{"compound": "NiAs-type IrSn", "space_group": "P63/mmc", "method": "r2SCAN", "TCR at 300 K [% per K]": 0.35, "electrical resistivity at 77 K [uOhm cm]": 2.0, "resistivity of a 8 nm nanowire along the most favorable of the three axes at 300 K [uOhm cm]": 20, "current-weighted carrier mean free path ℓ (300 K) [nm]": 12, "Drude lifetime τ_D at T = 300 K [fs]": 12, "electronic thermal conductivity LσT at 300 K (Wiedemann–Franz) [W m-1 K-1]": 75}
{"compound": "SmPdSb2", "space_group": "P4/nmm", "method": "r2SCAN", "TCR at 300 K [% per K]": 0.34, "electrical resistivity at 77 K [uOhm cm]": 11, "resistivity of a 8 nm nanowire along the most favorable of the three axes at 300 K [uOhm cm]": 57, "current-weighted carrier mean free path ℓ (300 K) [nm]": 3.9, "Drude lifetime τ_D at T = 300 K [fs]": 5.1, "electronic thermal conductivity LσT at 300 K (Wiedemann–Franz) [W m-1 K-1]": 14}
{"compound": "Zr2Ag", "space_group": "I4/mmm", "method": "r2SCAN", "TCR at 300 K [% per K]": 0.35, "electrical resistivity at 77 K [uOhm cm]": 5.1, "resistivity of a 8 nm nanowire along the most favorable of the three axes at 300 K [uOhm cm]": 42, "current-weighted carrier mean free path ℓ (300 K) [nm]": 7.2, "Drude lifetime τ_D at T = 300 K [fs]": 12, "electronic thermal conductivity LσT at 300 K (Wiedemann–Franz) [W m-1 K-1]": 28}
{"compound": "thorium monosilicide", "space_group": "Pnma", "method": "PBEsol+SOC", "TCR at 300 K [% per K]": 0.37, "electrical resistivity at 77 K [uOhm cm]": 11, "resistivity of a 8 nm nanowire along the most favorable of the three axes at 300 K [uOhm cm]": 86, "current-weighted carrier mean free path ℓ (300 K) [nm]": 3.7, "Drude lifetime τ_D at T = 300 K [fs]": 11, "electronic thermal conductivity LσT at 300 K (Wiedemann–Franz) [W m-1 K-1]": 9.8}
{"compound": "Li8Pb3", "space_group": "R-3m", "method": "r2SCAN", "TCR at 300 K [% per K]": 0.37, "electrical resistivity at 77 K [uOhm cm]": 3.8, "resistivity of a 8 nm nanowire along the most favorable of the three axes at 300 K [uOhm cm]": 39, "current-weighted carrier mean free path ℓ (300 K) [nm]": 12, "Drude lifetime τ_D at T = 300 K [fs]": 14, "electronic thermal conductivity LσT at 300 K (Wiedemann–Franz) [W m-1 K-1]": 33}
{"compound": "ullmannite-type PdSbS", "method": "r2SCAN", "TCR at 300 K [% per K]": 0.37, "electrical resistivity at 77 K [uOhm cm]": 6.7, "resistivity of a 8 nm nanowire along the most favorable of the three axes at 300 K [uOhm cm]": 110, "current-weighted carrier mean free path ℓ (300 K) [nm]": 12, "Drude lifetime τ_D at T = 300 K [fs]": 18, "electronic thermal conductivity LσT at 300 K (Wiedemann–Franz) [W m-1 K-1]": 16}
{"compound": "LaAg2Si2", "space_group": "I4/mmm", "method": "r2SCAN", "TCR at 300 K [% per K]": 0.37, "electrical resistivity at 77 K [uOhm cm]": 2.2, "resistivity of a 8 nm nanowire along the most favorable of the three axes at 300 K [uOhm cm]": 35, "current-weighted carrier mean free path ℓ (300 K) [nm]": 15, "Drude lifetime τ_D at T = 300 K [fs]": 18, "electronic thermal conductivity LσT at 300 K (Wiedemann–Franz) [W m-1 K-1]": 50}
{"compound": "NbVP", "space_group": "Pnma", "method": "r2SCAN", "TCR at 300 K [% per K]": 0.39, "electrical resistivity at 77 K [uOhm cm]": 4.3, "resistivity of a 8 nm nanowire along the most favorable of the three axes at 300 K [uOhm cm]": 40, "current-weighted carrier mean free path ℓ (300 K) [nm]": 3.3, "Drude lifetime τ_D at T = 300 K [fs]": 7.5, "electronic thermal conductivity LσT at 300 K (Wiedemann–Franz) [W m-1 K-1]": 20}
{"compound": "Rh2Ge", "space_group": "Pnma", "method": "r2SCAN", "TCR at 300 K [% per K]": 0.36, "electrical resistivity at 77 K [uOhm cm]": 9.9, "resistivity of a 8 nm nanowire along the most favorable of the three axes at 300 K [uOhm cm]": 61, "current-weighted carrier mean free path ℓ (300 K) [nm]": 2.9, "Drude lifetime τ_D at T = 300 K [fs]": 9.0, "electronic thermal conductivity LσT at 300 K (Wiedemann–Franz) [W m-1 K-1]": 12}
{"compound": "cementite-type Pd3Si", "method": "r2SCAN", "TCR at 300 K [% per K]": 0.36, "electrical resistivity at 77 K [uOhm cm]": 4.2, "resistivity of a 8 nm nanowire along the most favorable of the three axes at 300 K [uOhm cm]": 48, "current-weighted carrier mean free path ℓ (300 K) [nm]": 14, "Drude lifetime τ_D at T = 300 K [fs]": 26, "electronic thermal conductivity LσT at 300 K (Wiedemann–Franz) [W m-1 K-1]": 30}
{"compound": "CaScPt2", "space_group": "P4/mmm", "method": "PBEsol+SOC", "TCR at 300 K [% per K]": 0.35, "electrical resistivity at 77 K [uOhm cm]": 1.9, "resistivity of a 8 nm nanowire along the most favorable of the three axes at 300 K [uOhm cm]": 14, "current-weighted carrier mean free path ℓ (300 K) [nm]": 12, "Drude lifetime τ_D at T = 300 K [fs]": 15, "electronic thermal conductivity LσT at 300 K (Wiedemann–Franz) [W m-1 K-1]": 79}
{"compound": "SrAu2Al5", "space_group": "Immm", "method": "r2SCAN", "TCR at 300 K [% per K]": 0.37, "electrical resistivity at 77 K [uOhm cm]": 2.4, "resistivity of a 8 nm nanowire along the most favorable of the three axes at 300 K [uOhm cm]": 29, "current-weighted carrier mean free path ℓ (300 K) [nm]": 13, "Drude lifetime τ_D at T = 300 K [fs]": 13, "electronic thermal conductivity LσT at 300 K (Wiedemann–Franz) [W m-1 K-1]": 46}
{"compound": "HfB12", "space_group": "Fm-3m", "method": "r2SCAN", "TCR at 300 K [% per K]": 0.37, "electrical resistivity at 77 K [uOhm cm]": 6.0, "resistivity of a 8 nm nanowire along the most favorable of the three axes at 300 K [uOhm cm]": 39, "current-weighted carrier mean free path ℓ (300 K) [nm]": 4.5, "Drude lifetime τ_D at T = 300 K [fs]": 3.7, "electronic thermal conductivity LσT at 300 K (Wiedemann–Franz) [W m-1 K-1]": 25}
{"compound": "Zr4C2SbSe", "space_group": "P-6m2", "method": "PBEsol+SOC", "TCR at 300 K [% per K]": 0.39, "electrical resistivity at 77 K [uOhm cm]": 3.7, "resistivity of a 8 nm nanowire along the most favorable of the three axes at 300 K [uOhm cm]": 36, "current-weighted carrier mean free path ℓ (300 K) [nm]": 8.6, "Drude lifetime τ_D at T = 300 K [fs]": 13, "electronic thermal conductivity LσT at 300 K (Wiedemann–Franz) [W m-1 K-1]": 30}
{"compound": "TaPt2", "space_group": "Cmcm", "method": "r2SCAN", "TCR at 300 K [% per K]": 0.35, "electrical resistivity at 77 K [uOhm cm]": 4.6, "resistivity of a 8 nm nanowire along the most favorable of the three axes at 300 K [uOhm cm]": 39, "current-weighted carrier mean free path ℓ (300 K) [nm]": 8.1, "Drude lifetime τ_D at T = 300 K [fs]": 11, "electronic thermal conductivity LσT at 300 K (Wiedemann–Franz) [W m-1 K-1]": 32}
{"compound": "NiZnSb", "space_group": "F-43m", "method": "r2SCAN", "TCR at 300 K [% per K]": 0.36, "electrical resistivity at 77 K [uOhm cm]": 1.3, "resistivity of a 8 nm nanowire along the most favorable of the three axes at 300 K [uOhm cm]": 18, "current-weighted carrier mean free path ℓ (300 K) [nm]": 13, "Drude lifetime τ_D at T = 300 K [fs]": 14, "electronic thermal conductivity LσT at 300 K (Wiedemann–Franz) [W m-1 K-1]": 95}
{"compound": "La3MgNi8", "space_group": "R3m", "method": "r2SCAN", "TCR at 300 K [% per K]": 0.35, "electrical resistivity at 77 K [uOhm cm]": 12, "resistivity of a 8 nm nanowire along the most favorable of the three axes at 300 K [uOhm cm]": 81, "current-weighted carrier mean free path ℓ (300 K) [nm]": 4.4, "Drude lifetime τ_D at T = 300 K [fs]": 17, "electronic thermal conductivity LσT at 300 K (Wiedemann–Franz) [W m-1 K-1]": 11}
{"compound": "Ti5Si3C", "space_group": "P6_3/mcm", "method": "r2SCAN", "TCR at 300 K [% per K]": 0.39, "electrical resistivity at 77 K [uOhm cm]": 8.1, "resistivity of a 8 nm nanowire along the most favorable of the three axes at 300 K [uOhm cm]": 45, "current-weighted carrier mean free path ℓ (300 K) [nm]": 2.9, "Drude lifetime τ_D at T = 300 K [fs]": 8.0, "electronic thermal conductivity LσT at 300 K (Wiedemann–Franz) [W m-1 K-1]": 12}
{"compound": "Zr2Ir", "space_group": "I4/mcm", "method": "PBEsol+SOC", "TCR at 300 K [% per K]": 0.35, "electrical resistivity at 77 K [uOhm cm]": 36, "resistivity of a 8 nm nanowire along the most favorable of the three axes at 300 K [uOhm cm]": 170, "current-weighted carrier mean free path ℓ (300 K) [nm]": 0.92, "Drude lifetime τ_D at T = 300 K [fs]": 2.9, "electronic thermal conductivity LσT at 300 K (Wiedemann–Franz) [W m-1 K-1]": 4.1}
{"compound": "NdTl3", "space_group": "Pm-3m", "method": "r2SCAN", "TCR at 300 K [% per K]": 0.34, "electrical resistivity at 77 K [uOhm cm]": 4.3, "resistivity of a 8 nm nanowire along the most favorable of the three axes at 300 K [uOhm cm]": 36, "current-weighted carrier mean free path ℓ (300 K) [nm]": 7.6, "Drude lifetime τ_D at T = 300 K [fs]": 7.2, "electronic thermal conductivity LσT at 300 K (Wiedemann–Franz) [W m-1 K-1]": 39}
{"compound": "YRhSi", "space_group": "Pnma", "method": "r2SCAN", "TCR at 300 K [% per K]": 0.37, "electrical resistivity at 77 K [uOhm cm]": 8.0, "resistivity of a 8 nm nanowire along the most favorable of the three axes at 300 K [uOhm cm]": 48, "current-weighted carrier mean free path ℓ (300 K) [nm]": 4.9, "Drude lifetime τ_D at T = 300 K [fs]": 11, "electronic thermal conductivity LσT at 300 K (Wiedemann–Franz) [W m-1 K-1]": 14}
{"compound": "TiW7", "space_group": "P4/mmm", "method": "r2SCAN", "TCR at 300 K [% per K]": 0.38, "electrical resistivity at 77 K [uOhm cm]": 0.66, "resistivity of a 8 nm nanowire along the most favorable of the three axes at 300 K [uOhm cm]": 20, "current-weighted carrier mean free path ℓ (300 K) [nm]": 24, "Drude lifetime τ_D at T = 300 K [fs]": 25, "electronic thermal conductivity LσT at 300 K (Wiedemann–Franz) [W m-1 K-1]": 140}
{"compound": "Ti4Ge3Si", "space_group": "P2_1/m", "method": "r2SCAN", "TCR at 300 K [% per K]": 0.39, "electrical resistivity at 77 K [uOhm cm]": 3.1, "resistivity of a 8 nm nanowire along the most favorable of the three axes at 300 K [uOhm cm]": 74, "current-weighted carrier mean free path ℓ (300 K) [nm]": 14, "Drude lifetime τ_D at T = 300 K [fs]": 39, "electronic thermal conductivity LσT at 300 K (Wiedemann–Franz) [W m-1 K-1]": 24}
{"compound": "Ta2Se", "space_group": "P4/nmm", "method": "r2SCAN", "TCR at 300 K [% per K]": 0.35, "electrical resistivity at 77 K [uOhm cm]": 27, "resistivity of a 8 nm nanowire along the most favorable of the three axes at 300 K [uOhm cm]": 130, "current-weighted carrier mean free path ℓ (300 K) [nm]": 2.4, "Drude lifetime τ_D at T = 300 K [fs]": 4.6, "electronic thermal conductivity LσT at 300 K (Wiedemann–Franz) [W m-1 K-1]": 5.2}